Crystal	Space group	System	Method	Total magnetic moment change ΔM upon vacancy formation [μB]
Hg4S3Se	P3121	neutral Hg-site vacancy	r²SCAN	0.00
Cd2HgTe3	Cc	neutral Te-site vacancy	r2SCAN+rVV10	0.00